Calculated properties

Ca8N4Se (space group F-43m) was studied in r²SCAN, where its position of the strongest Raman peak equals 332 cm-1, its area percentage of the strongest Raman peak equals 34, its Raman efficiency dS/dΩ of the most intense line equals 7900 ×10⁻⁹ per cm per sr, its Raman scattering efficiency dS/dΩ summed over all modes equals 23000 ×10⁻⁹ per cm per sr and its Tr(ε_∞)/3 equals 7.85. Within r2SCAN+rVV10 and r2SCAN, orthorhombic GeSe is found to have a position of the strongest Raman peak of 180 cm-1, an area percentage of the strongest Raman peak of 40, a Raman efficiency dS/dΩ of the most intense line of 31000 ×10⁻⁹ per cm per sr, a Raman scattering efficiency dS/dΩ summed over all modes of 77000 ×10⁻⁹ per cm per sr and a Tr(ε_∞)/3 of 12.69. Within r²SCAN, RbAsO2 (space group #57) is found to have a position of the strongest Raman peak of 835 cm-1, an area percentage of the strongest Raman peak of 23, a Raman efficiency dS/dΩ of the most intense line of 87 ×10⁻⁹ per cm per sr, a Raman scattering efficiency dS/dΩ summed over all modes of 380 ×10⁻⁹ per cm per sr and a Tr(ε_∞)/3 of 2.96. Zn3Ti2O7 (space group #36) was studied in r²SCAN, where its position of the strongest Raman peak equals 206 cm-1, its area percentage of the strongest Raman peak equals 14, its Raman efficiency dS/dΩ of the most intense line equals 980 ×10⁻⁹ per cm per sr, its Raman scattering efficiency dS/dΩ summed over all modes equals 7200 ×10⁻⁹ per cm per sr and its Tr(ε_∞)/3 equals 5.74. InAl2N3 (space group #9) was studied in r²SCAN, where its position of the strongest Raman peak equals 574 cm-1, its area percentage of the strongest Raman peak equals 23, its Raman efficiency dS/dΩ of the most intense line equals 120 ×10⁻⁹ per cm per sr, its Raman scattering efficiency dS/dΩ summed over all modes equals 520 ×10⁻⁹ per cm per sr and its Tr(ε_∞)/3 equals 5.11. MgCdTe2 (space group I-42d) was studied in r2SCAN+rVV10 and r2SCAN, where its position of the strongest Raman peak equals 55 cm-1, its area percentage of the strongest Raman peak equals 54, its Raman efficiency dS/dΩ of the most intense line equals 390 ×10⁻⁹ per cm per sr, its Raman scattering efficiency dS/dΩ summed over all modes equals 730 ×10⁻⁹ per cm per sr and its Tr(ε_∞)/3 equals 6.01. Within r2SCAN+rVV10 and r2SCAN, BaSr4Te5 (space group I4/mmm) is found to have a position of the strongest Raman peak of 77 cm-1, an area percentage of the strongest Raman peak of 33, a Raman efficiency dS/dΩ of the most intense line of 4.6 ×10⁻⁹ per cm per sr, a Raman scattering efficiency dS/dΩ summed over all modes of 14 ×10⁻⁹ per cm per sr and a Tr(ε_∞)/3 of 5.38. Ag2B2Se3S (space group #5) was studied in r²SCAN, where its position of the strongest Raman peak equals 309 cm-1, its area percentage of the strongest Raman peak equals 14, its Raman efficiency dS/dΩ of the most intense line equals 400 ×10⁻⁹ per cm per sr, its Raman scattering efficiency dS/dΩ summed over all modes equals 2800 ×10⁻⁹ per cm per sr and its Tr(ε_∞)/3 equals 7.92. Zn2Si2AsP3 (space group #5) was studied in r²SCAN, where its position of the strongest Raman peak equals 331 cm-1, its area percentage of the strongest Raman peak equals 18, its Raman efficiency dS/dΩ of the most intense line equals 430 ×10⁻⁹ per cm per sr, its Raman scattering efficiency dS/dΩ summed over all modes equals 2400 ×10⁻⁹ per cm per sr and its Tr(ε_∞)/3 equals 9.84. Nd2MgSnO6 (space group #14) was studied in r²SCAN, where its position of the strongest Raman peak equals 652 cm-1, its area percentage of the strongest Raman peak equals 23, its Raman efficiency dS/dΩ of the most intense line equals 87 ×10⁻⁹ per cm per sr, its Raman scattering efficiency dS/dΩ summed over all modes equals 370 ×10⁻⁹ per cm per sr and its Tr(ε_∞)/3 equals 4.11. AgC2N3 (space group #152) was studied in r2SCAN+rVV10 and r2SCAN, where its position of the strongest Raman peak equals 2335 cm-1, its area percentage of the strongest Raman peak equals 28, its Raman efficiency dS/dΩ of the most intense line equals 920 ×10⁻⁹ per cm per sr, its Raman scattering efficiency dS/dΩ summed over all modes equals 3300 ×10⁻⁹ per cm per sr and its Tr(ε_∞)/3 equals 3.84. Within r²SCAN, YAsO3 (space group #160) is found to have a position of the strongest Raman peak of 746 cm-1, an area percentage of the strongest Raman peak of 30, a Raman efficiency dS/dΩ of the most intense line of 85 ×10⁻⁹ per cm per sr, a Raman scattering efficiency dS/dΩ summed over all modes of 290 ×10⁻⁹ per cm per sr and a Tr(ε_∞)/3 of 3.23. scheelite-type CaMoO4 (space group #88) was studied in r²SCAN, where its position of the strongest Raman peak equals 892 cm-1, its area percentage of the strongest Raman peak equals 37, its Raman efficiency dS/dΩ of the most intense line equals 450 ×10⁻⁹ per cm per sr, its Raman scattering efficiency dS/dΩ summed over all modes equals 1200 ×10⁻⁹ per cm per sr and its Tr(ε_∞)/3 equals 3.75. Within r²SCAN, KAsO2 (space group Pbcm) is found to have a position of the strongest Raman peak of 838 cm-1, an area percentage of the strongest Raman peak of 20, a Raman efficiency dS/dΩ of the most intense line of 95 ×10⁻⁹ per cm per sr, a Raman scattering efficiency dS/dΩ summed over all modes of 480 ×10⁻⁹ per cm per sr and a Tr(ε_∞)/3 of 3.00. DyAl3(BO3)4 (space group R32) was studied in r²SCAN, where its position of the strongest Raman peak equals 1023 cm-1, its area percentage of the strongest Raman peak equals 28, its Raman efficiency dS/dΩ of the most intense line equals 11 ×10⁻⁹ per cm per sr, its Raman scattering efficiency dS/dΩ summed over all modes equals 40 ×10⁻⁹ per cm per sr and its Tr(ε_∞)/3 equals 3.08. Rb2CuTaSe4 (space group Fddd) was studied in r2SCAN+rVV10 and r2SCAN, where its position of the strongest Raman peak equals 261 cm-1, its area percentage of the strongest Raman peak equals 41, its Raman efficiency dS/dΩ of the most intense line equals 940 ×10⁻⁹ per cm per sr, its Raman scattering efficiency dS/dΩ summed over all modes equals 2300 ×10⁻⁹ per cm per sr and its Tr(ε_∞)/3 equals 4.50.